Calculated properties

F solute at the Σ9(114)[1-10] STGB in fcc Rh, substitutional at the most open Rh site, one solute per 1.23 nm² / r²SCAN (remark: this method missed its lab check) / segregation energy from a substitutional site in bulk Rh (negative if bound): -0.72 eV
Mo segregant at the O-terminated Rh(111)/SiO₂(0001) coincidence interface (SiO₂ as α-quartz), Γ = 1/0.81 atoms/nm², 13:4 interface supercell, twisted by 13.9°, SiO₂ lattice strained -1.5% and -1.5% / RPBE (remark: not checked against measurements; an idealized interface, with no sites tried inside the SiO2) / segregation energy from a substitutional site in bulk Rh (negative if bound) (most stable site): -1.00 eV